Computed values

Task: estimate the r2SCAN result for BaRhBi (Pnma).
Answer: net magnetic moment μ 0.0 Bohr magnetons per atom

Q: What does r²SCANh give for ZrTi7(CO3)16 (P-1)?
A: The net magnetic moment μ is 0.0 Bohr magnetons per atom.

Q: What does r²SCAN+U give for SrFe₂Sb₂O₈ (P2₁/c)?
A: The net magnetic moment μ is 0.0 Bohr magnetons per atom.

Q: What does HSE06 give for LiLa(CN₂)₂ (P2₁/m)?
A: The net magnetic moment μ is 0.0 Bohr magnetons per atom.

Task: estimate the r2SCAN result for BaMn₄O₈ (I4/m).
Answer: net magnetic moment μ 0.0 Bohr magnetons per atom

Task: estimate the r²SCAN+rVV10 result for Ta₂NbTe₆ (C2/m).
Answer: net magnetic moment μ 0.0 Bohr magnetons per atom

Task: estimate the r2SCAN result for Pb15Zr16ReO48 (Cm) (remark: the magnetic order is undecided).
Answer: net magnetic moment μ 0.0 Bohr magnetons per atom

Task: estimate the r²SCAN+rVV10 result for MnSb2S4 (Pnma).
Answer: net magnetic moment μ 0.0 Bohr magnetons per atom

Q: What does r2SCAN give for AsPO₅ (P2₁2₁2₁)?
A: The net magnetic moment μ is 0.0 Bohr magnetons per atom.

Task: estimate the r2SCAN result for NiAs2O6 (P-31m).
Answer: net magnetic moment μ 0.0 Bohr magnetons per atom

Task: estimate the r2SCAN result for K₂P₃ (Fddd).
Answer: net magnetic moment μ 0.0 Bohr magnetons per atom

Q: What does HSE06 give for CdZn7Se8 (F-43m)?
A: The net magnetic moment μ is 0.0 Bohr magnetons per atom.